Computed values

- B27 titanium monosilicide, germanium-on-silicon substitution, substitution level 1/16: PBE lattice parameter a 6.549 Å, lattice parameter b 3.653 Å, cell length c 5.016 Å, ⟨dNN⟩ (dopant site, 9-fold coordination) 2.617 Å, lattice volume change on a per-atom basis 0.523 %
- HfTiO4 in I-4m2, F substituting for O (next to 2 Hf and 1 Ti), 1 in 20: SevenNet-0 (machine-learned potential) substitution energy E_sub -0.07 eV
- trigonal Ge15Si in P3m1, neutral germanium vacancy (site 3 of 15), 48-atom supercell, Si-rich conditions: PBE ΔEf 2.30 eV
- As2Sb2Br3Cl3I6, ultrathin sheet: revPBE (remark: doubtful: it includes the strain energy of another functional's geometry) mixing enthalpy ΔH_mix with respect to AsSbCl3I3 and AsSbBr3I3 in the same 2D structure 0.436 meV atom⁻¹
- Hg2SO4 in P2/c, neutral O vacancy (site 1 of 2), 28-atom cell, from the pure elements: r2SCAN+D3(BJ) ΔEf 2.58 eV
- tetragonal Si2CGe in P-4m2, -1% biaxial strain in the (001) plane, indexed on the ordered cell: r2SCAN+rVV10 electronic density of states near the Fermi level (within about 0.4 eV) 0.157 states/eV per atom
- Cd6SSe5 in P3m1, neutral S-on-Se antisite (site 3 of 5), 36-atom cell: PBEsol average outward relaxation of the first-neighbor shell around the defect -0.088 Å, largest atomic shift in the host crystal 0.102 Å
- (11-20)-oriented rhombohedral Zn5SeTe4 surface in R3m, 8.5-Å-thick slab: HSE06 EA 3.15 eV
- CoCuGeSi in Pmn21: LDA calculated electronic band gap 0.00 eV
- titanium disilicide (TiSi2), (001)-oriented film, slab thickness of about 9 Å: PBE lattice parameter a 4.787 Å, lattice parameter b 4.787 Å, average distance from each atom to its closest neighbor 2.508 Å, thickness between the outermost atoms 6.426 Å
- rhombohedral LiCa3MgB3N6 in R-3m, carbon-on-nitrogen substitution, substitution level 1/12: r2SCAN substitution energy E_sub 4.13 eV
- In6As5Sb in Pm, neutral Sb interstitial, 24-atom cell: BLYP+D3 calculated gap between the highest occupied and lowest unoccupied levels 0.000 eV